First-principles data

| Compound | Symmetry | Functional | Result |
|---|---|---|---|
| CuNi₂Sc₂ | Immm | r²SCAN | Sc 3d PDOS at EF (states/eV/Sc atom) 0.75; Ni 3d PDOS at EF (states/eV/Ni atom) 0.33; Cu 3d PDOS at EF (states/eV/Cu atom) 0.10 |
| MgMn₄Ti₅ | P4/mmm | r²SCAN | Ti 3d PDOS at EF (states/eV/Ti atom) 0.47; Mn 3d PDOS at EF (states/eV/Mn atom) 0.55 |
| BaSr2CaPt | P4/mmm | r²SCAN | Ba 5d PDOS at EF (states/eV/Ba atom) 1.12; Sr 4d PDOS at EF (states/eV/Sr atom) 0.51; Ca 3d PDOS at EF (states/eV/Ca atom) 0.32; Pt 5d PDOS at EF (states/eV/Pt atom) 0.081 |
| CaPt4Ga6 | P-6m2 | r²SCAN | Ca 3d PDOS at EF (states/eV/Ca atom) 0.24; Pt 5d PDOS at EF (states/eV/Pt atom) 0.23; Ga 4s PDOS at EF (states/eV/Ga atom) 0.090; Ga 4p PDOS at EF (states/eV/Ga atom) 0.31 |
| Si₃Y₄Zn | Pmm2 | r²SCAN | Y 4d PDOS at EF (states/eV/Y atom) 0.75; Zn 3d PDOS at EF (states/eV/Zn atom) 0.013; Si 3p PDOS at EF (states/eV/Si atom) 0.13 |
| CuRh₂Ti₃ | P4/mmm | r²SCAN | Ti 3d PDOS at EF (states/eV/Ti atom) 0.91; Rh 4d PDOS at EF (states/eV/Rh atom) 0.61; Cu 3d PDOS at EF (states/eV/Cu atom) 0.087 |
| C₂Hf₈O | C2/m | r²SCAN | Hf 5d PDOS at EF (states/eV/Hf atom) 0.43; C 2p PDOS at EF (states/eV/C atom) 0.079; O 2p PDOS at EF (states/eV/O atom) 0.029 |
| BiY₂ | P4/nmm | r2SCAN+rVV10 | Y 4d PDOS at EF (states/eV/Y atom) 0.82; Bi 6s PDOS at EF (states/eV/Bi atom) 0.005; Bi 6p PDOS at EF (states/eV/Bi atom) 0.072 |